DFT results

4H-SiC [P63mc, #186], P atom occupying a Si lattice site complexed with a Mg atom occupying a Si lattice site (PSi–MgSi), 4H polytype, charge +1, spin 1, on the quasi-cubic site of Si and the quasi-cubic site of Si, about C1 symmetry, nucleus: C with 3 Si at 1.85 to 1.87 Å and 1 Mg at 2.15 Å, with the most spin by hybrid DFT (HSE06) -> ¹³C isotropic hyperfine parameter a_iso 21.7 MHz, dipolar ¹³C hyperfine coupling constant T (A∥ = a_iso + 2T) 24.7 MHz, atomic spin population (Voronoi partitioning) 0.524 electrons, l = 0 projected spin population in the atom's PAW sphere 0.016 electrons, p-orbital spin population in the atom's PAW sphere 0.282 electrons
cubic diamond (C), interstitial H atom complexed with a Be substitutional (H_{i}–Be_{C}), charge 0, spin 1/2, about Cs symmetry, nucleus: C with 4 C at 1.53 to 1.55 Å, 2.42 Å from the atom with the most spin, mean of 2 alike by r2SCAN on HSE06 geometries (remark: probably depends on the cell's size; in a test radical the isotropic part was over 25% off the all-electron value) -> ¹³C isotropic hyperfine parameter a_iso 13.7 MHz, dipolar ¹³C hyperfine coupling constant T (A∥ = a_iso + 2T) 4.54 MHz